## calcite lutetium borate, substitutional Cl impurity at the O site, 16.7% Cl
mBJ results
total spin moment m$_s$ of the cell: 1 μ_B
maximum local spin moment: 0.333 μ_B

## rhombohedral Al$_5$PAs$_3$Sb (R3m, rhombohedral), neutral vacant As site (site 1 of 3), 70-atom cell
PBEsol results
remark: doubtful
total spin moment m$_s$ of the cell: 0.400 μ_B
maximum local spin moment: 0.020 μ_B

## monoclinic LaYTa$_2$O$_8$ (P2, monoclinic), substitutional W impurity at the Ta site (site 1 of 2), 1 in 4
vdW-DF results
total spin moment m$_s$ of the cell: 1 μ_B
maximum local spin moment: 0.670 μ_B

## tetragonal RbCuO (I4/mmm, tetragonal), substitutional N impurity at the O site, 8.33% N
PBEsol results
total spin moment m$_s$ of the cell: 1 μ_B
maximum local spin moment: 0.319 μ_B